Calculations on Al1 Na1 S2 [I-42d] with DFT-HSE06 yield a volume of 22.7 Å³/atom.
With DFT-PBEsol, we obtain for Fe4MnPdPt4Ni2 [P4mm] a magnetic moment of 1.46 μB/atom.
With BEEF-vdW, we obtain for Ge1 Ti1 Y1 [I4/mmm] a computed band gap of 0.00 eV.
Calculations on Ge2 Te1 [Cmcm] with DFT-r2SCAN (remark: doubtful: it includes the strain energy of another functional's geometry) yield a formation energy of 0.00 eV/atom.
Calculations on Bi2 Nb1 O6 Sr1 [R3] with SCAN yield a formation energy of -2.06 eV/atom.
With PET-MAD-S 1.6 (machine-learned potential), we obtain for TiSn3S4Te4 [C2] (+1.5% biaxial strain in the (100) plane) an energy relative to the unstrained cell of 1.737 meV/atom and a mean in-plane stress, positive in tension of 0.662 GPa.
With DFT-HSE06, we obtain for As3 P1 Si2 Zn2 [C2] a computed band gap of 1.81 eV.
With WC+SOC, we obtain for Ba2Cu2PAs [P-6m2] a density of states within about 0.2 eV of the Fermi level of 0.148 states/eV per atom.
Calculations on Ge1 H4 I3 N1 [R3] with rev-vdW-DF2 (remark: doubtful: it relaxed to a cell whose proportions differ from the given one's by over 8%) yield a volume of 23.1 Å³/atom.
With DFT-r2SCAN, we obtain for Co12 Mo2 Ta1 W1 [P-6m2] (biaxially strained by +2% in the (0001) plane) a volume of 11.7 Å³/atom.
Calculations on WS3 (tungsten trisulfide) [Pm-3m] (-0.5% uniaxial deformation along [111]) with DFT-PBEsol (remark: doubtful: the k-mesh, or the interpolation on it, may be too coarse) yield an energy relative to the unstrained cell of 0.157 meV/atom and a uniaxial stress, positive in tension of -0.342 GPa.
With DFT-HSE06, we obtain for Co2 Mg1 Zr1 [Fm-3m] a computed band gap of 0.00 eV.
With PBEsol+DMFT, we obtain for Co2 Ni3 Pt2 [R-3m] a largest lasting moment of a d shell in the paramagnet of 1.452 μB, a largest instantaneous moment of a d shell of 1.843 μB and a mass enhancement of the quasiparticles of 3.305.
With PET-MAD-S 1.6 (machine-learned potential), we obtain for Mg3BN3 [P4/mmm] (-0.75% biaxial strain in the (100) plane) a lowest optical phonon at the zone centre (negative if imaginary) of 153.8 cm⁻¹.
With DFT-PBEsol, we obtain for Au1 Ni6 Pt1 [P4/mmm] a lattice constant a of 3.620 Å, a lattice constant c of 7.233 Å, a density of 13.04 g/cm³, a mean distance to the nearest neighbour of 2.538 Å, a shortest distance from Ni to its first shell of neighbours of 2.531 Å and a longest distance from Ni to its first shell of neighbours of 2.586 Å.
Calculations on Ag1 Co3 Cu3 [I4mm] with PET-OMat-S (machine-learned potential) yield an elastic constant C44 of 73.87 GPa, a Poisson's ratio (Hill average) of 0.338, a longitudinal speed of sound in a polycrystal of 4.894 km/s, a transverse speed of sound in a polycrystal of 2.422 km/s and an elastic Debye temperature of 350.9 K.